Calculated properties

Crystal; Space group; Functional; Remark; Result
Y2TaNi9; P4/mmm, No. 123; r²SCAN; metallic, and in good metals electrons carry most of the heat; "Pugh's ratio B/G 2.01; compressional wave velocity 5.31 km s⁻¹; shear sound velocity 2.90 km s⁻¹; mean acoustic wave velocity 3.24 km s⁻¹; characteristic Debye temperature Θ 407 K; minimum phonon thermal conductivity 1.1 W m⁻¹ K⁻¹"
Sr5TaN4F2; Amm2, No. 38; r²SCAN; -; "V_zz(Ta) 1.05 ×10²¹ V/m²; electric field gradient asymmetry η at the tantalum nucleus 0.60; magnitude of C_Q(Ta) 80.3 MHz; highest nuclear quadrupole resonance frequency of tantalum 16.6 MHz; V_zz(F) -1.62 ×10²¹ V/m²; electric field gradient asymmetry η at the fluorine nucleus 0.38"
Ti6Fe5Co; Cmmm, No. 65; r²SCAN; -; DOS at E_F 0.37 per eV per atom
RbKHgF6; P3m1, No. 156; r²SCAN; -; "4p-projected electron count per Rb site in the occupied bands 6.0; centre of gravity of the occupied Rb 4p states with respect to the top of the valence band -6.98 eV; 3p-projected electron count per K site in the occupied bands 6.0; centre of gravity of the occupied K 3p states with respect to the top of the valence band -10.03 eV; 5d-projected electron count per Hg site in the occupied bands 9.3; centre of gravity of the occupied Hg 5d states with respect to the top of the valence band -5.59 eV"
H3TeSBr3; P1, No. 1; r2SCAN+rVV10; -; "energy above the ground-state hull 57 meV per atom; cohesive energy E_c 2.36 eV per atom; mass density 3.60 g/cm^3; ΔH_f (incl. SOC) -0.227 eV per atom"
WMnPt4; P4/mmm, No. 123; r²SCAN; -; V/N 15.1 Å³ per atom
Ta3AsSe3; P63/m, No. 176; r²SCAN; -; "V_zz(Ta) -3.19 ×10²¹ V/m²; electric field gradient asymmetry η at the tantalum nucleus 0.84; magnitude of C_Q(Ta) 244 MHz; highest nuclear quadrupole resonance frequency of tantalum 48.4 MHz; V_zz(As) -0.45 ×10²¹ V/m²; electric field gradient asymmetry η at the arsenic nucleus 0.00"
Mg6Rh2Ag; P-3m1, No. 164; r²SCAN; -; "R at λ = 450 nm 52 %; R at λ = 550 nm 49 %; R at λ = 633 nm 54 %; R at λ = 650 nm 55 %"
SrB2Br8; C2/c, No. 15; r2SCAN+rVV10; -; "V_zz(Sr) 1.81 ×10²¹ V/m²; electric field gradient asymmetry η at the strontium nucleus 0.63; magnitude of C_Q(Sr) 13.4 MHz; highest nuclear quadrupole resonance frequency of strontium 2.15 MHz; V_zz(B) -0.65 ×10²¹ V/m²; electric field gradient asymmetry η at the boron nucleus 0.62"
WMnIr6; P4/mmm; r²SCAN; -; "on-site magnetic moment m_W 0.11 μB; on-site magnetic moment m_Mn 3.71 μB"
Ca8AlSn2; Immm; r²SCAN; -; "ε_1 at 633 nm 2.9; imaginary part of the dielectric function at 633 nm 18"
BaIrZnIn2; P4/mmm, No. 123; r²SCAN; -; net magnetic moment μ 0.06 μB per atom
Ra2YbWO6; Fm-3m, No. 225; r2SCAN+U; -; net magnetic moment μ 0.00 μB per atom
Ti2MnGa; P4/mmm, No. 123; r²SCAN; -; "C_abs/V of a small sphere in water (400–700 nm) 7.2 μm²/μm³; C_abs/V of a small sphere in water (700–1350 nm) 3.0 μm²/μm³"
K3BiP2S8; P212121; r2SCAN+rVV10; -; V/N 25.8 Å³ per atom
CuRuO(AsO4); P-1, No. 2; r²SCAN; -; "Pugh's ratio B/G 2.43; compressional wave velocity 5.96 km s⁻¹; shear sound velocity 3.07 km s⁻¹; mean acoustic wave velocity 3.44 km s⁻¹; characteristic Debye temperature Θ 458 K; minimum phonon thermal conductivity 1.3 W m⁻¹ K⁻¹"